First-principles data

r²SCAN predicts that the Cd2ZnSeTe2 (1 0 0) surface [Cmc2_1, orthorhombic] (19.8 Å thick) has an EA of 3.94 eV. vdW-DF-C09 gives Al substituting for B (site 3 of 5) in B5N3As2 [Cm] (10% Al) a calculated energy gap between occupied and unoccupied states of 0.000 eV. PBEsol+D3 predicts that the Ba2Au3 (10-11) surface [R-3m, rhombohedral] (12.2 Å thick) (remark: doubtful: it includes the strain energy of another functional's geometry) has a specific surface energy of 0.87 J/m². r²SCAN gives Pd7GaAs2Te2 [I4/mmm, tetragonal] a mean density of states in a window of roughly ±0.4 eV centred on E_F of 0.323 states/eV per atom. r²SCAN-L gives the Ni7In3 (0 1 0) surface [C2/m, monoclinic] (7.6 Å thick) a mean density of states in a window of roughly ±0.2 eV centred on E_F of 1.044 states/eV per atom. r²SCAN+D3(BJ) gives a neutral vacant H site (Va_H) in NaCaIrH6 [F-43m, cubic] (72-atom supercell, referenced to the pure elements) (remark: doubtful: it includes the strain energy of another functional's geometry) a ΔE_f of 1.73 eV. PET-OMat-S (machine-learned potential) predicts that CsKCa2Bi2 [P4mm, tetragonal] has an elastic stiffness coefficient c44 of 4.55 GPa, a polycrystalline Poisson's ratio ν (Hill average) of 0.294, a polycrystalline longitudinal elastic wave velocity v_l of 2.455 km s⁻¹, a polycrystalline shear wave velocity of 1.326 km s⁻¹ and a θ_D from elastic constants of 124.5 K. HSE06 gives Lu substituting for Ca (Lu_Ca) (12-fold site) in Ca3Au2Zn2Sb4 [P-3m1, trigonal] (substitution level 1/9) a mean density of states in a window of roughly ±0.4 eV centred on E_F of 0.230 states/eV per atom. PBEsol gives Sn substituting for Ni (Sn_Ni) in KNa2NiO2 [I4/mmm, tetragonal] (substitution level 1/5) (remark: doubtful: two programs disagree under PBEsol) a total spin moment per cell of 4.963 μ_B. r²SCAN gives the BaAuSn (11-20) surface [P-6m2, hexagonal] (9.8 Å thick) an E_vac − E_F of 3.41 eV. HISS predicts that a neutral Al antisite on the Ir site (Al_Ir) in Ir2Cu3Al5 [C2/m, monoclinic] (30 atoms/cell) has a mean density of states in a window of roughly ±0.4 eV centred on E_F of 0.209 states/eV per atom. r²SCAN gives the AuAgIn (1 1 0) surface [I4mm, tetragonal] (4.5 Å thick) (remark: doubtful: it includes the strain energy of another functional's geometry) a specific surface energy of 0.63 J/m². HSE06 predicts that the (100) surface of BaAg2GaSn [P4/nmm] (11.8 Å film) has an E_vac − E_F of 3.58 eV. HSE06 gives a thin film exposing the (11-20) face of BaSrCu2Si2 (thickness: approx. 8 Å) a calculated band gap of 0.00 eV. optB86b-vdW predicts that Sb2TeSeBr2 [Pm, monoclinic] has a ΔE_mix vs. P3m1 SbTeBr and P3m1 SbSeBr of 3.922 meV per atom. PBEsol predicts that CaScAu4 [P4/mmm] has a calculated band gap of 0.00 eV. r²SCAN gives Rh substituting for Co (Rh_Co) in CuCoGaO4 [Imma, orthorhombic] (substitution level 1/4) (remark: not the ground state; doubtful) a substitution energy of 2.51 eV. r²SCAN gives a neutral Cu-on-Ni antisite in NiCu5 [Amm2] (36-atom cell) a mean radial shift ⟨Δr⟩ of the defect's first neighbours (negative if inward) of 0.011 Å and a maximum host-atom displacement of 0.013 Å. PBEsol gives CaTaN2 [R-3m, rhombohedral] a θ_D from elastic constants of 610.6 K. BEEF-vdW gives the (100) surface of Al5P2As3 [C2] (4.4 Å film) (remark: doubtful: it includes the strain energy of another functional's geometry) a specific surface energy of 1.46 J/m². r²SCAN predicts that a (010) film of HfAuN (about 10 Å thick (on the ordered crystal's own axes), with Ag for the outermost Au) (remark: doubtful) has a mean density of states in a window of roughly ±0.2 eV centred on E_F of 0.314 states/eV per atom. WC predicts that As substituting for Ti (As_Ti) in C15 TiCo2 [Fd-3m, cubic] (substitution level 1/8) (remark: doubtful: it includes the strain energy of another functional's geometry) has a substitution energy of 1.92 eV. r²SCAN+SOC gives Ti4ZnGeC2 [P-6m2, hexagonal] a mean density of states in a window of roughly ±0.4 eV centred on E_F of 0.462 states/eV per atom. PET-OMat-S (machine-learned potential) gives Ba3Ga2 [C2/c, monoclinic] an enthalpy of formation of -0.30 eV atom⁻¹. PBEsol+DMFT predicts that V4GaC3 [P63/mmc] has a largest lasting magnetic moment of any d shell in the paramagnetic regime of 0.086 μ_B and a maximum equal-time d-shell moment of 1.774 μ_B. optB88-vdW gives Bi substituting for Nb (Bi_Nb) (site 1 of 2) in Nb2WMoSe8 [P3m1, trigonal] (substitution level 1/8) a mean density of states in a window of roughly ±0.4 eV centred on E_F of 0.341 states/eV per atom. PET-OMat-S (machine-learned potential) predicts that Hg3Zn3Se2S2Te2 [Cm, monoclinic] has a modulus of rigidity (Hill average) of 18.12 GPa, an E_VRH of 48.01 GPa, a largest normal-mode wavenumber at the simulation cell's Brillouin-zone center of 273.1 cm-1, a ΔE_mix vs. Cm Hg3Zn3Se4Te2 and Cm Hg3Zn3S4Te2 of -5.984 meV per atom, a polycrystalline Poisson's ratio ν (Hill average) of 0.325 and a polycrystalline longitudinal elastic wave velocity v_l of 3.317 km s⁻¹. r²SCAN+D3(BJ) gives Al substituting for Ga (Al_Ga) in perovskite YGaO3 [Pnma, orthorhombic] (substitution level 1/8) (remark: doubtful: it includes the strain energy of another functional's geometry) a substitution energy of -3.11 eV. HSE06 gives a neutral Ag-on-Zr antisite in CsRbAg2ZrTe4 [P2] (36-atom cell, from the pure elements) (remark: doubtful: it includes the strain energy of another functional's geometry) a ΔE_f of 5.27 eV. r²SCAN gives Si substituting for Ge (4-fold site) in Ca2Pd4SnGe3 [P-4m2] (1 in 12) a unit cell dimension a of 4.295 Å, a lattice parameter c of 10.57 Å, a mean dopant–neighbour distance over the 4 closest atoms of 2.537 Å and an atomic volume change ΔΩ/Ω_0 of -0.414 %. BEEF-vdW gives the Pt3Cu2 (10-10) surface [P-3m1, trigonal] (7.0 Å thick) an E_vac − E_F of 5.29 eV. r²SCAN gives Pb substituting for Ag in AgBi2O3F [P21/m] (1 in 4) a unit cell dimension a of 7.800 Å, a unit-cell edge length b of 3.581 Å, a lattice parameter c of 8.445 Å, a mean dopant–neighbour distance over the 2 closest atoms of 2.417 Å and an atomic volume change ΔΩ/Ω_0 of 0.822 %.